At the TASK level, a nitrogen dangling bond with three Ga neighbours plus an added F atom, near the interface of Si<sub>3</sub>N<sub>4</sub> grown on the polar faces of GaN (N-face GaN(000-1)/Si<sub>3</sub>N<sub>4</sub>, interface no. 2, 1.0 Å on the GaN side) (remark: one site in one model; shallow levels aren't counted; a lower structure may be missing; the passivant doesn't stay bonded at the defect; the defect moves or rebonds away from this site; a nearby site is lower; a lower state of another sort isn't counted; its depth differs with its charge) shows a stable charge state q at E<sub>F</sub> = E<sub>V</sub> (GaN) of 0.00 e and a stable defect charge state at E<sub>F</sub> = E<sub>C</sub> of GaN of -2 e.